With rev-vdW-DF2, we obtain for the band of the O-H stretch of weakly hydrogen-bonded OH bonded to Si (the lower in wavenumber of 2 such; 2 modes per cell) at the reacting site before the step O-H* + SiMe2(NMe2)2 → O-SiMe2(NMe2)* + HNMe2 on hydroxylated α-cristobalite SiO2(101) (single silanols, 4.9 OH/nm²) (1.6 nm² surface cell) (remark: such values missed their lab check in r2SCAN+rVV10) a harmonic wavenumber (intensity-weighted mean) of 3539 cm-1. With r²SCAN+rVV10, we obtain for a CuInP2S6-type monolayer of CuYP2S6 (relaxed from a polar start, dipole pointing up) (remark: another form is lower than the polar one) a lattice constant of 6.200 Å. Calculations on a substrate-free layer, 0.76 nm thick, parallel to the (111) plane of CoSi in P213 (12 atomic layers, inequivalent faces, top face Co-terminated and cut 0.71 Å above the next Si layer, with an ordered Cl overlayer of 3 atoms/nm² on the top face) with PBEsol on rescaled r²SCAN geometries (remark: functionals differ widely on its moments) yield a density of states at the Fermi level (per atom of the conductor) of 0.766 states/(eV atom). Calculations on the recoil ejection of S from the surface of initially clean Mo(100) with 10.1 S atoms added per nm² (outermost S atom with 4 S-Mo bonds to the surface, recoil along the outward surface normal, 0.79 nm² cell, 0 K) with r2SCAN yield a mean length of its S-Mo bonds to the surface (before the kick) of 2.50 Å, a Bader charge of the kicked S (before the kick) of -0.71 e and a mean Bader charge of the Mo bonded to it (before the kick) of 0.62 e. Calculations on Mg-doped tetragonal (P42/nmc) Hf0.5Zr0.5O2 with Mg on 6.25% of cation sites and compensating vacancies on 3.12% of O sites (on a (111) polar-phase template at +2% epitaxial strain, in its own energetically favored orientation, one Hf15Zr15Mg2O62 quasirandom configuration) with HSE06 on r²SCAN+rVV10 geometries (remark: the same calculation in r2SCAN+rVV10 missed its lab check; the tetragonal cell is distorted, and is tetragonal only on average) yield an energy relative to the polar Pca21 film of -7.0 meV per formula unit. Calculations on one CH4 molecule in a-GeS2 (static, min.-energy site, 1 cell, d(center–nearest atom) = 2.98 Å in pristine glass, min. contact d(H···S) = 2.77 Å) with r²SCAN+rVV10 (remark: a learned potential made the glass) yield a Bader charge of the molecule of -0.03 e, a longest bond length in the molecule of 1.094 Å, a largest displacement of an atom of the glass of 0.60 Å and a strain energy of the glass of 0.11 eV. Calculations on SiH(NMe2)3 adsorbed on bare GaAs(110) (coverage 0.74 per nm², intact) with r²SCAN+rVV10 yield a shortest bond from adsorbate N to surface Ga of 2.14 Å, a largest change in Si-N bond length on adsorption of 0.129 Å and a largest change in C-N bond length on adsorption of 0.041 Å. With PBEsol, we obtain for gallium diffusion in bulk face-centered cubic rhodium (remark: the same calculation in r2SCAN missed its lab check) an energy of the substitutional Ga above the most stable state of Ga there of 0.00 eV and an energy of the pair of substitutional Ga and a vacancy on Rh sites above the most stable state of Ga there of 1.93 eV. Calculations on N on O's site near the interface of SiO2 on Si(001) (5.5 Å from interface 2 in a-SiO2, coordinated by 2 Si) with HSE06 (remark: one site in one model) yield a net spin moment (charge state -1) of 0.00 μB, a length of the N atom's shortest bond, to Si (charge state -1) of 1.613 Å and an intrinsic atomic orbital (IAO) charge of the N atom (charge state -1) of -1.24 e. With rev-vdW-DF2, we obtain for the band of the symmetric N-H stretch of weakly hydrogen-bonded NH2 bonded to Si (5 modes per cell) at the reacting site before the step Ru(dmbd)(CO)3 → Ru(dmbd)(CO)2* + CO (dmbd = 2,3-dimethylbutadiene) on β-Si3N4(0001) with NH2 and NH coverages of 6.0 and 6.0 nm⁻² (1.5 nm² surface cell) (remark: not checked against measurements) an infrared intensity (per cell, field normal to the surface) of 0.2 km/mol. Calculations on the La–Ge complex (La_Zr–Ge_Zr) in baddeleyite (ZrO2) (charge 0, spin 1/2, about C1 symmetry, nucleus: Zr with 7 O at 2.02 to 2.37 Å, 2.13 Å from the atom with the most spin) with DD-PBE0 on HSE06 geometries (remark: a lower, rearranged state exists; the isotropic part is numerically unsure by about 3 MHz; the isotropic part lacks core polarization) yield an isotropic ⁹¹Zr hyperfine coupling a of 12.5 MHz. Calculations on the Ti–Li complex (Ti_Ga–Li_Ga) in beta-Ga2O3 in C2/m (charge +2, spin 3/2, on the Ga site with 4 O at a mean 1.84 Å and the Ga site with 6 O at a mean 2.00 Å, about Cs symmetry, nucleus: Ga with 4 O at 1.82 to 1.89 Å, 3.54 Å from the atom with the most spin, mean of 2 alike) with r²SCAN on HSE06 geometries (remark: the ground state is unsure) yield a quadrupole coupling eQVzz/h of ⁶⁹Ga of 21.5 MHz and a net spin on the atom (in its Voronoi cell) of -0.007 electrons.